First-principles data

Formula & Space group & Functional & Result \\
\hline
Rb2K7Cl9 & Amm2, orthorhombic & r²SCAN+rVV10 & net spin moment 0.00 μB/atom \\
Na3Mn4O8 & C2/m & PBE & crystal density 4.14 g/cm³; formation energy ΔE_cp relative to the most competing phases 52 meV per atom; atomization energy per atom 4.60 eV atom⁻¹ \\
CuMnF4 & I4/mcm, tetragonal & r²SCAN & energy gain ΔE of the spin-spiral (SS) state vs. the lowest collinear state 0.0 meV per magnetic atom; magnitude of the spin-spiral wave vector q 0 ° per nm; departure from collinearity between the closest mutually rotated neighbouring moments in the spiral 0.00 deg; portion of the energy cost of twisting the magnetic order offset by frustrated couplings 45 % \\
Lu2BeSe4 & Fd-3m, cubic & r²SCAN+rVV10 & crystal density 6.82 g/cm³; formation energy ΔE_cp relative to the most competing phases 97 meV per atom; atomization energy per atom 5.08 eV atom⁻¹ \\